Formula  Functional  Valence offset (film less substrate) [eV]  Conduction offset (film less substrate) [eV]
MoS<sub>2</sub>(0001) [P6<sub>3</sub>/mmc]/AlP(110) [F-43m] interface  r2SCAN+rVV10 with HSE06 band edges  0.604  -0.215
P63/mmc MoS2(0001) on I4/mmm CaO2(001)  r2SCAN+rVV10 with HSE06 band edges  0.926  -2.74
MoSe<sub>2</sub>(0001) [P6<sub>3</sub>/mmc]/ZnCN<sub>2</sub>(110) [I-42d] interface  r2SCAN+rVV10 with HSE06 band edges  2.04  -1.48
P-6m2 InSe(0001) on P-3m1 La2O3(0001)  r2SCAN+rVV10 with HSE06 band edges  0.580  -3.59